First-principles data

low-density a-InGaZnO4 (ρ = 4.75 g/cm³), O atom (neighbours Zn at 1.94 Å (which has 4 O), Zn at 1.94 Å (4 O), Zn at 1.98 Å (4 O), Zn at 2.05 Å (4 O)), defect-free quenched configuration #4, spectral broadening 1 eV, measured ZnO peak used as the energy calibration standard; r²SCAN with a full core hole (remark: not checked against measurements; a learned potential made the glass); cross section at the 1st of 3 maxima in the O K-edge NEXAFS spectrum 1.01 Mb; O K-edge absorption cross section at the 2nd of 3 peaks 0.91 Mb; O K-edge absorption cross section at the 3rd of 3 peaks 0.44 Mb
amorphous In-Ga-Zn-O (In:Ga:Zn = 1:4:1), O atom (of a hydroxyl; neighbours Zn at 2.01 Å (which has 4 O), In at 2.27 Å (5 O), In at 2.62 Å (7 O); H at 0.970 Å; 0.97 Å from the defect) at interstitial H (charge +1; as a hydroxyl; nearest metals Zn at 2.4 Å, In at 2.7 Å, In at 2.8 Å, Zn at 2.9 Å and Ga at 3.2 Å), 1 eV broadening, energies calibrated against the measured ZnO peak; r²SCAN with half a core hole (remark: not checked against measurements; a learned potential made the glass); cross section at the 1st of 2 maxima in the O K-edge NEXAFS spectrum 1.30 Mb; O K-edge absorption cross section at the 2nd of 2 peaks 1.02 Mb